Simulation summary

[LDA] MgNi5 (Cmmm): magnetic moment = 0.3 μB/atom
[LDA] InRh2NiC (P4/mmm), on the lattice of MgRh2NiC: magnetic moment = 0.0 μB/atom